compound	space group	system	theory	remark	defect formation energy at mid-gap [eV]
Sr₂GeO₄	#33	lanthanum atom occupying a strontium lattice site, Wyckoff position 4a at (0.13, 0.73, 0.77), chemical potentials most favourable to the defect	r2SCAN with HSE06 band edges	-	-0.65
Bi₂La₄S₉	#62	lanthanum interstitial, in the growth environment that most promotes this defect	r2SCAN+rVV10 with HSE06 band edges	further charges may be stable	2.69
KCu3Te2	C2/m	Sb on Te's site, site 4i at 0.2 0 0.7, in the growth that favours it most	r2SCAN with HSE06 band edges	-	0.24
RbLiHfS3	Cmcm	Al on Hf's site, in the growth that favours it most	r2SCAN with HSE06 band edges	-	1.39